## isolated system of one neutral scandium atom and one neutral chromium atom, lowest-energy state found, with respect to the isolated atoms
scalar-relativistic MP2 results
remark: not checked against measurements
interatomic potential energy U(r) at r = 2 Å: 1.443 eV